Computed values

Pt–InP(110) junction with 2 ML of MgSe inserted at the interface / PBEsol / log10 of the midgap density of states 13.32 per eV and cm² / ideal work of separation 1.24 J m⁻²
La on 3-plane Si on GaP(110) / PBEsol / log10 of the midgap density of states 13.49 per eV and cm² / ideal work of separation 2.80 J m⁻²